Task: estimate the RPBE//rev-vdW-DF2 result for the reaction RuH(PF3)3* → Ru(PF3)3* + H* on Ru/Si-terminated CsCl-type RuSi(110).
Answer: activation barrier from the adsorbed reactant 1.00 eV

Task: estimate the r²SCAN with a full core hole result for an O atom (neighbours Ga at 1.88 Å (which has 4 O), In at 2.12 Å (5 O), In at 2.18 Å (5 O); 2.89 Å from the defect) at an O vacancy (charge +2; the missing O was bonded to 3 In; nearest metals In at 2.3 Å, In at 2.4 Å, In at 3.0 Å, Ga at 3.5 Å and In at 3.6 Å) in amorphous InGaZnO4 of low density (5.53 g/cm³) (remark: such values missed their lab check; a learned potential made the glass; includes a lasting rearrangement of the glass).
Answer: shift of the onset of the O K-edge absorption (relative to the same atom without the defect) -0.33 eV and shift of the centroid of the O K-edge absorption (relative to the same atom without the defect) -0.04 eV